First-principles data

According to r2SCAN, the V_C–S complex in WC (space group P-6m2) (S adjacent to 6 W and 8 C) has a ħω_min of the three S normal modes (frozen host) of 60 meV, a second-lowest of the three local vibrational mode energies of S (host atoms fixed) of 60 meV and a highest vibrational mode energy ħω of S (host atoms fixed) of 63 meV.